Crystal	Space group	System	Method	Remark	Result
SiH₂Cl₂ adsorbed on the mixed cobalt/silicon-terminated (100) face of CoSi already covered with 4.3 PF₃ species per square nanometer	-	supercell area of 1.17 nm²	optB88-vdW//rev-vdW-DF2	the same calculation in rev-vdW-DF2 missed its lab check on clean surfaces; an adsorbed state may be short-lived; it may split as it lands	change in adsorption energy from the clean surface (positive if weaker) 0.70 eV
polar orthorhombic (Pca21) Hf₀.₅Zr₀.₅O₂ with Ti on 12.5% of the cation sites	-	(111) film, equibiaxial strain -2%, one SQS realization, cell contents Hf₁₄Zr₁₄Ti₄O₆₄	HSE06 on r2SCAN+rVV10 geometries	not checked against measurements	theoretical band gap (counting any defect levels) 4.71 eV
AlN(10-10), with one OH on each top Al and one H on each top N	-	reaction O-H* + Ti(NMe2)4 → O-Ti(NMe2)3* + HNMe2 (first ligand exchange), 0.93 nm² cell	r2SCAN+rVV10	not checked against measurements; other bonds change too	reaction energy (from the separated reactants to the separated products) -1.42 eV; reaction energy (from the separated reactants to the adsorbed products, before desorption) -1.48 eV; desorption energy of the gaseous product 0.06 eV
ζ-Nb₂O₅	-	substitutional Ir impurity at the Nb site	DD-RSH-CAM	-	distance from the Ir atom to its nearest neighbour, O (charge +3) 1.76 Å; displacement of the Ir atom from the lattice site (charge +3) 0.21 Å; distance from the Ir atom to its nearest neighbour, O (charge +2) 1.84 Å; displacement of the Ir atom from the lattice site (charge +2) 0.22 Å; distance from the Ir atom to its nearest neighbour, O (charge +1) 1.76 Å; displacement of the Ir atom from the lattice site (charge +1) 0.18 Å
reaction of H₃O⁺(aq) with the InN model cluster In(OH)₂(H₂O)-NHIn(OH)₂(H₂O) that hydrolyzes the In–N bond	-	hydrolysis reaction, 3 additional explicit waters, etchant concentration 1 mol/L	r2SCAN-D4/SMD//B3LYP-D4	this method missed its lab check; the metal has fewer neighbors than in many solids, so may react far more easily than its film; the metal may hold too few waters; ωB97M-V's barriers on metals are below measured ones; forms with a further bridge, which can be much lower, were left out	Gibbs energy barrier at 25 °C (largest rise from the reactants or any minimum reached first) 75.3 kJ/mol; log10 of the Eyring rate per bond in s⁻¹ (25 °C, 1 mol/L of etchant) -0.4
Si vacancy near the interface of HfO₂/SiO₂ on Si₀.₇₅Ge₀.₂₅(001) pseudomorphically strained to Si	-	distance into Si₀.₇₅Ge₀.₂₅ from interface 1: 3.1 Å (upper (001) face of Si₀.₇₅Ge₀.₂₅, SiO₂ overlayer)	HSE06 hybrid DFT	one site in one model; shallow levels aren't counted; the defect moves or rebonds away from this site	stable charge with the Fermi level at the VBM of Si0.75Ge0.25 0.00 e; stable charge with the Fermi level at the CBM of Si0.75Ge0.25 -2 e
polar orthorhombic HfO₂	Pca2₁, orthorhombic	pair made of a substitutional Mg impurity at the Hf site and a substitutional C impurity at the O site, charge +4, at a 4-fold site of O, C1 symmetry, local vibrational mode: the 3rd highest of 4, mostly of atoms other than the defect's C and Mg	RPBE at r2SCAN's lattice	its lab check passed, but had no case like this	harmonic wavenumber 1050 cm-1
aqueous [Hg(C2H3O2)2(H2O)2]	-	distorted seesaw, singlet, ligand bound by 2 carboxyl O; ligand, in any protonation state: acetate	B3LYP-D4/C-PCM with no outer waters	-	O-H bond length of the most positive H 0.971 Å; zero-point energy 386.8 kJ/mol; coordination number of Hg 4
hexagonal TaB₂	P6/mmm, hexagonal	migration of the Au interstitial	RPBE on r2SCAN geometries	not checked against measurements	migration barrier (within the (001) plane) 3.78 eV; upper bound on the migration barrier (in all three dimensions) 5.14 eV; solution energy at the highest saddle (against bulk Au) 12.29 eV; energy of the true interstitial above the lowest form, where it takes a host atom's site 4.93 eV; migration barrier as a true interstitial, never resting on a host atom's site 0.24 eV
diffusion of the pair of substitutional Cl and a vacancy on Si sites along the (211) twin boundary in C11b MoSi2	-	-	RPBE	not checked against measurements	segregation energy from the same defect in bulk MoSi2 (negative if bound) -1.81 eV
wurtzite GaN	-	pair made of H at an interstitial site and a substitutional As impurity at the N site, charge 0, spin 1/2, about Cs symmetry, nucleus: N with 4 Ga at 1.93 to 1.97 Å, 1.97 Å from the atom with the most spin	HSE06 hybrid DFT	this charge is never the stable one	net p spin on the atom (in its PAW sphere) 0.036 electrons
*(CH₃)₂NNH₂ → *CH₃N(CH₂)NH₂ + *H on Ir(111) predosed with chlorine to 7.8 atoms nm⁻²	-	supercell area of 1.03 nm²	RPBE//rev-vdW-DF2	the search may have missed a lower arrangement of the layer; the reactant is unbound in this method, so this means little	activation barrier from the adsorbed reactant 0.94 eV
F-43m BP with [C_B] = 2.7×10²¹ cm⁻³ (6.25% of B sites)	-	neutral dopants in a periodic supercell, undoped r2SCAN lattice parameters	r2SCAN meta-GGA	not checked against measurements	mean linear lattice strain if the cell were freed -0.416 %; linear lattice strain per dopant density -1.55 Å³; theoretical change in the band gap from the dopants' lattice strain alone -0.017 eV
H_i near the SiO₂/Al₀.₂₅Ga₀.₇₅N interface, both polar faces of Al₀.₂₅Ga₀.₇₅N	-	1.5 Å inside a-SiO₂, from interface 1, the metal face (0001) of Al₀.₂₅Ga₀.₇₅N against SiO₂, bonded to 1 O in the +1 charge state and to 1 Ga in the -1 state	r2SCAN meta-GGA	one site in one model; a metastable level in HSE06; the H stays a proton, with its electrons on the stack's own atoms; the same calculation in HSE06 missed its lab check	transition level above valence band of Al0.25Ga0.75N (+1/0) 2.78 eV; transition level above valence band of Al0.25Ga0.75N (0/-1) 1.02 eV
amorphous InGaZnO4 of low density (4.75 g/cm³)	-	Ga atom (bonded to 5 O; to 4 O without the defect; 3.49 Å from the defect) at interstitial H (charge -1; as a hydroxyl; nearest metals Zn at 2.6 Å, Zn at 2.7 Å, In at 3.0 Å, Ga at 3.5 Å and In at 3.8 Å)	r2SCAN meta-GGA	not checked against measurements; a learned potential made the glass; the structure isn't a minimum in HSE06; metals trap two of the electrons, and in HSE06 such forms are almost never as stable as charge +1; includes a lasting rearrangement of the glass; without the cell's charged background, about 0.2 eV higher per unit of positive charge; with the core hole its sign may differ	initial-state Ga 1s binding-energy shift (relative to its element's mean in the defect-free film) -0.08 eV; initial-state Ga 1s binding-energy shift (relative to the same atom without the defect) -0.06 eV
hafnon (HfSiO₄)	-	pair made of a substitutional Y impurity at the Hf site and antisite Si on the Hf sublattice, in the q = -1 charge state	r2SCAN meta-GGA	such values missed their lab check; the frozen core may make Si's shifts 10 to 20% too large	initial-state Si 2p binding-energy shift from the perfect crystal (one atom 1.6 Å from the defect's centre) 2.52 eV; initial-state Si 2p binding-energy shift from the perfect crystal (one atom 2.8 Å from the defect's centre) 0.05 eV; initial-state Si 2p binding-energy shift from the perfect crystal (one atom 4.4 Å from the defect's centre) -0.82 eV